First-principles data

* CsPdBr3 (space group C2/m): mBEEF theoretical minimum direct energy gap 1.835 eV
* HfSeH2 (space group R-3m), 2D sheet, 1-layer slab: HSE12s+SOC theoretical minimum direct energy gap 1.701 eV, hole eff. mass (directional harmonic avg.) 0.424 m_0